DFT results

Within r2SCAN meta-GGA, monoclinic AuMnPd4 in C2/m, no. 12 is found to have a plasma frequency of 4.96 eV, a vF,rms of 5.76 ×10⁵ m/s, an interconnect figure of merit ρλ of 13.1 ×10⁻¹⁶ Ω m², a lowest Drude plasma frequency of 4.85 eV, a largest principal plasma frequency of 5.18 eV and a resistivity scaling figure of merit ρλ for the best axis of 12.0 ×10⁻¹⁶ Ω m².
La4ZrZn5 in P4/mmm was studied in r2SCAN meta-GGA, where its plasma frequency equals 3.36 eV, its vF,rms equals 3.36 ×10⁵ m/s, its interconnect figure of merit ρλ equals 17.1 ×10⁻¹⁶ Ω m², its lowest Drude plasma frequency equals 1.97 eV, its largest principal plasma frequency equals 3.88 eV and its resistivity scaling figure of merit ρλ for the best axis equals 13.3 ×10⁻¹⁶ Ω m².
Within r2SCAN meta-GGA, SrRuOsP2 in I-4m2 is found to have a plasma frequency of 3.73 eV, a vF,rms of 5.51 ×10⁵ m/s, an interconnect figure of merit ρλ of 20.4 ×10⁻¹⁶ Ω m², a lowest Drude plasma frequency of 3.30 eV, a largest principal plasma frequency of 3.93 eV and a resistivity scaling figure of merit ρλ for the best axis of 18.9 ×10⁻¹⁶ Ω m².
Within r2SCAN meta-GGA, tetragonal CuGa7Sr2 in P-4m2, no. 115 is found to have a plasma frequency of 4.63 eV, a vF,rms of 7.32 ×10⁵ m/s, an interconnect figure of merit ρλ of 17.9 ×10⁻¹⁶ Ω m², a lowest Drude plasma frequency of 3.12 eV, a largest principal plasma frequency of 5.22 eV and a resistivity scaling figure of merit ρλ for the best axis of 14.6 ×10⁻¹⁶ Ω m².
Within r2SCAN meta-GGA, trigonal AgAl2Ga2Y in P-3m1, no. 164 is found to have a plasma frequency of 3.89 eV, a vF,rms of 8.25 ×10⁵ m/s, an interconnect figure of merit ρλ of 28.1 ×10⁻¹⁶ Ω m², a lowest Drude plasma frequency of 3.78 eV, a largest principal plasma frequency of 3.95 eV and a resistivity scaling figure of merit ρλ for the best axis of 27.5 ×10⁻¹⁶ Ω m².
orthorhombic AlTaV in Imma, no. 74 was studied in r2SCAN meta-GGA, where its plasma frequency equals 3.32 eV, its vF,rms equals 3.12 ×10⁵ m/s, its interconnect figure of merit ρλ equals 15.3 ×10⁻¹⁶ Ω m², its lowest Drude plasma frequency equals 2.68 eV, its largest principal plasma frequency equals 3.88 eV and its resistivity scaling figure of merit ρλ for the best axis equals 10.9 ×10⁻¹⁶ Ω m².
orthorhombic Ga2YZn10 in Fmmm, no. 69 was studied in r2SCAN meta-GGA, where its plasma frequency equals 5.47 eV, its vF,rms equals 8.34 ×10⁵ m/s, its interconnect figure of merit ρλ equals 14.9 ×10⁻¹⁶ Ω m², its lowest Drude plasma frequency equals 4.88 eV, its largest principal plasma frequency equals 6.44 eV and its resistivity scaling figure of merit ρλ for the best axis equals 11.7 ×10⁻¹⁶ Ω m².
Within r2SCAN meta-GGA, monoclinic Ag4MgSc in C2/m, no. 12 is found to have a plasma frequency of 5.24 eV, a vF,rms of 6.49 ×10⁵ m/s, an interconnect figure of merit ρλ of 12.2 ×10⁻¹⁶ Ω m², a lowest Drude plasma frequency of 5.00 eV, a largest principal plasma frequency of 5.67 eV and a resistivity scaling figure of merit ρλ for the best axis of 10.8 ×10⁻¹⁶ Ω m².
Within r2SCAN meta-GGA, SrCuGaSi2 in I-4m2 is found to have a plasma frequency of 3.78 eV, a vF,rms of 7.43 ×10⁵ m/s, an interconnect figure of merit ρλ of 27.0 ×10⁻¹⁶ Ω m², a lowest Drude plasma frequency of 3.17 eV, a largest principal plasma frequency of 4.06 eV and a resistivity scaling figure of merit ρλ for the best axis of 24.1 ×10⁻¹⁶ Ω m².
Within r2SCAN meta-GGA, orthorhombic AlInSc2 in Pmmm, no. 47 is found to have a plasma frequency of 3.32 eV, a vF,rms of 4.12 ×10⁵ m/s, an interconnect figure of merit ρλ of 20.3 ×10⁻¹⁶ Ω m², a lowest Drude plasma frequency of 2.67 eV, a largest principal plasma frequency of 3.71 eV and a resistivity scaling figure of merit ρλ for the best axis of 17.5 ×10⁻¹⁶ Ω m².
Within r2SCAN meta-GGA, tetragonal Au8Zr in I4/mmm, no. 139 is found to have a plasma frequency of 4.40 eV, a vF,rms of 5.29 ×10⁵ m/s, an interconnect figure of merit ρλ of 14.6 ×10⁻¹⁶ Ω m², a lowest Drude plasma frequency of 4.14 eV, a largest principal plasma frequency of 4.89 eV and a resistivity scaling figure of merit ρλ for the best axis of 11.9 ×10⁻¹⁶ Ω m².
Within r2SCAN meta-GGA, rhombohedral AlCHf2 in R-3m, no. 166 is found to have a plasma frequency of 4.30 eV, a vF,rms of 6.97 ×10⁵ m/s, an interconnect figure of merit ρλ of 18.7 ×10⁻¹⁶ Ω m², a lowest Drude plasma frequency of 2.34 eV, a largest principal plasma frequency of 5.00 eV and a resistivity scaling figure of merit ρλ for the best axis of 13.9 ×10⁻¹⁶ Ω m².
Within r2SCAN meta-GGA, orthorhombic Ru3SiV in Cmcm, no. 63 is found to have a plasma frequency of 2.93 eV, a vF,rms of 2.87 ×10⁵ m/s, an interconnect figure of merit ρλ of 17.6 ×10⁻¹⁶ Ω m², a lowest Drude plasma frequency of 1.51 eV, a largest principal plasma frequency of 3.69 eV and a resistivity scaling figure of merit ρλ for the best axis of 11.7 ×10⁻¹⁶ Ω m².
tetragonal AlIn2Se4 in I-42m, no. 121 was studied in r2SCAN+rVV10, where its plasma frequency equals 3.04 eV, its vF,rms equals 5.44 ×10⁵ m/s, its interconnect figure of merit ρλ equals 31.3 ×10⁻¹⁶ Ω m², its lowest Drude plasma frequency equals 1.96 eV, its largest principal plasma frequency equals 3.46 eV and its resistivity scaling figure of merit ρλ for the best axis equals 26.1 ×10⁻¹⁶ Ω m².
tetragonal LaNiPdSn2 in P4/nmm, no. 129 was studied in r2SCAN meta-GGA, where its plasma frequency equals 4.46 eV, its vF,rms equals 5.45 ×10⁵ m/s, its interconnect figure of merit ρλ equals 14.0 ×10⁻¹⁶ Ω m², its lowest Drude plasma frequency equals 3.82 eV, its largest principal plasma frequency equals 4.75 eV and its resistivity scaling figure of merit ρλ for the best axis equals 12.4 ×10⁻¹⁶ Ω m².
Within r2SCAN meta-GGA, rhombohedral CInTi6 in R-3, no. 148 is found to have a plasma frequency of 1.94 eV, a vF,rms of 1.89 ×10⁵ m/s, an interconnect figure of merit ρλ of 26.8 ×10⁻¹⁶ Ω m², a lowest Drude plasma frequency of 1.85 eV, a largest principal plasma frequency of 2.09 eV and a resistivity scaling figure of merit ρλ for the best axis of 24.2 ×10⁻¹⁶ Ω m².
orthorhombic AuGe2La in Cmcm, no. 63 was studied in r2SCAN meta-GGA, where its plasma frequency equals 3.46 eV, its vF,rms equals 5.82 ×10⁵ m/s, its interconnect figure of merit ρλ equals 26.7 ×10⁻¹⁶ Ω m², its lowest Drude plasma frequency equals 2.66 eV, its largest principal plasma frequency equals 4.20 eV and its resistivity scaling figure of merit ρλ for the best axis equals 19.8 ×10⁻¹⁶ Ω m².
monoclinic Ca3PdSr in Pm, no. 6 was studied in r2SCAN meta-GGA, where its plasma frequency equals 2.37 eV, its vF,rms equals 3.19 ×10⁵ m/s, its interconnect figure of merit ρλ equals 30.5 ×10⁻¹⁶ Ω m², its lowest Drude plasma frequency equals 2.30 eV, its largest principal plasma frequency equals 2.51 eV and its resistivity scaling figure of merit ρλ for the best axis equals 28.0 ×10⁻¹⁶ Ω m².
orthorhombic AlNi8P2 in Immm, no. 71 was studied in r2SCAN meta-GGA, where its plasma frequency equals 3.50 eV, its vF,rms equals 3.11 ×10⁵ m/s, its interconnect figure of merit ρλ equals 13.6 ×10⁻¹⁶ Ω m², its lowest Drude plasma frequency equals 2.84 eV, its largest principal plasma frequency equals 4.24 eV and its resistivity scaling figure of merit ρλ for the best axis equals 9.80 ×10⁻¹⁶ Ω m².
Within r2SCAN meta-GGA, monoclinic Cu2La5Pd5 in C2/m, no. 12 is found to have a plasma frequency of 2.79 eV, a vF,rms of 3.36 ×10⁵ m/s, an interconnect figure of merit ρλ of 23.0 ×10⁻¹⁶ Ω m², a lowest Drude plasma frequency of 2.21 eV, a largest principal plasma frequency of 3.13 eV and a resistivity scaling figure of merit ρλ for the best axis of 19.2 ×10⁻¹⁶ Ω m².
Within r2SCAN meta-GGA, hexagonal CLu2Tl in P63/mmc, no. 194 is found to have a plasma frequency of 3.38 eV, a vF,rms of 4.94 ×10⁵ m/s, an interconnect figure of merit ρλ of 32.1 ×10⁻¹⁶ Ω m², a lowest Drude plasma frequency of 0.60 eV, a largest principal plasma frequency of 4.11 eV and a resistivity scaling figure of merit ρλ for the best axis of 22.1 ×10⁻¹⁶ Ω m².
hexagonal AsHfSbTi in P-6m2, no. 187 was studied in r2SCAN meta-GGA, where its plasma frequency equals 2.15 eV, its vF,rms equals 3.19 ×10⁵ m/s, its interconnect figure of merit ρλ equals 37.6 ×10⁻¹⁶ Ω m², its lowest Drude plasma frequency equals 1.86 eV, its largest principal plasma frequency equals 2.28 eV and its resistivity scaling figure of merit ρλ for the best axis equals 33.2 ×10⁻¹⁶ Ω m².
monoclinic Co2La6Mg in C2/m, no. 12 was studied in r2SCAN meta-GGA, where its plasma frequency equals 2.43 eV, its vF,rms equals 2.86 ×10⁵ m/s, its interconnect figure of merit ρλ equals 25.7 ×10⁻¹⁶ Ω m², its lowest Drude plasma frequency equals 2.07 eV, its largest principal plasma frequency equals 2.60 eV and its resistivity scaling figure of merit ρλ for the best axis equals 22.5 ×10⁻¹⁶ Ω m².
orthorhombic Ag3BaGa2 in Cmcm, no. 63 was studied in r2SCAN meta-GGA, where its plasma frequency equals 3.48 eV, its vF,rms equals 4.81 ×10⁵ m/s, its interconnect figure of merit ρλ equals 22.0 ×10⁻¹⁶ Ω m², its lowest Drude plasma frequency equals 3.00 eV, its largest principal plasma frequency equals 4.22 eV and its resistivity scaling figure of merit ρλ for the best axis equals 17.1 ×10⁻¹⁶ Ω m².
Within r2SCAN meta-GGA, hexagonal DyInIr in P-62m, no. 189 is found to have a plasma frequency of 3.22 eV, a vF,rms of 3.83 ×10⁵ m/s, an interconnect figure of merit ρλ of 19.6 ×10⁻¹⁶ Ω m², a lowest Drude plasma frequency of 2.61 eV, a largest principal plasma frequency of 4.18 eV and a resistivity scaling figure of merit ρλ for the best axis of 11.5 ×10⁻¹⁶ Ω m².
tetragonal Al4PdY5 in P4/mmm, no. 123 was studied in r2SCAN meta-GGA, where its plasma frequency equals 3.17 eV, its vF,rms equals 5.20 ×10⁵ m/s, its interconnect figure of merit ρλ equals 26.6 ×10⁻¹⁶ Ω m², its lowest Drude plasma frequency equals 2.22 eV, its largest principal plasma frequency equals 3.55 eV and its resistivity scaling figure of merit ρλ for the best axis equals 21.5 ×10⁻¹⁶ Ω m².
orthorhombic NiPtY6 in Pmc21, no. 26 was studied in r2SCAN meta-GGA, where its plasma frequency equals 1.44 eV, its vF,rms equals 1.58 ×10⁵ m/s, its interconnect figure of merit ρλ equals 41.4 ×10⁻¹⁶ Ω m², its lowest Drude plasma frequency equals 1.34 eV, its largest principal plasma frequency equals 1.55 eV and its resistivity scaling figure of merit ρλ for the best axis equals 35.3 ×10⁻¹⁶ Ω m².
Within r2SCAN meta-GGA, tetragonal NiSc3Zn2 in P4/mmm, no. 123 is found to have a plasma frequency of 4.76 eV, a vF,rms of 4.73 ×10⁵ m/s, an interconnect figure of merit ρλ of 10.7 ×10⁻¹⁶ Ω m², a lowest Drude plasma frequency of 4.40 eV, a largest principal plasma frequency of 4.93 eV and a resistivity scaling figure of merit ρλ for the best axis of 10.1 ×10⁻¹⁶ Ω m².
Within r2SCAN meta-GGA, V2WCr in Immm is found to have a plasma frequency of 6.35 eV, a vF,rms of 4.58 ×10⁵ m/s, an interconnect figure of merit ρλ of 6.29 ×10⁻¹⁶ Ω m², a lowest Drude plasma frequency of 5.70 eV, a largest principal plasma frequency of 6.81 eV and a resistivity scaling figure of merit ρλ for the best axis of 5.75 ×10⁻¹⁶ Ω m².
Within r2SCAN meta-GGA, orthorhombic HfSi2Zr in Pmn21, no. 31 is found to have a plasma frequency of 2.82 eV, a vF,rms of 5.08 ×10⁵ m/s, an interconnect figure of merit ρλ of 32.6 ×10⁻¹⁶ Ω m², a lowest Drude plasma frequency of 2.79 eV, a largest principal plasma frequency of 2.86 eV and a resistivity scaling figure of merit ρλ for the best axis of 30.5 ×10⁻¹⁶ Ω m².
Within r2SCAN meta-GGA, trigonal Ga2LaPdPt2 in P-3m1, no. 164 is found to have a plasma frequency of 4.76 eV, a vF,rms of 6.54 ×10⁵ m/s, an interconnect figure of merit ρλ of 16.2 ×10⁻¹⁶ Ω m², a lowest Drude plasma frequency of 2.88 eV, a largest principal plasma frequency of 5.47 eV and a resistivity scaling figure of merit ρλ for the best axis of 12.6 ×10⁻¹⁶ Ω m².
Within r2SCAN meta-GGA, TlMnSe2 in R-3m is found to have a plasma frequency of 3.37 eV, a vF,rms of 5.75 ×10⁵ m/s, an interconnect figure of merit ρλ of 26.3 ×10⁻¹⁶ Ω m², a lowest Drude plasma frequency of 3.26 eV, a largest principal plasma frequency of 3.57 eV and a resistivity scaling figure of merit ρλ for the best axis of 24.3 ×10⁻¹⁶ Ω m².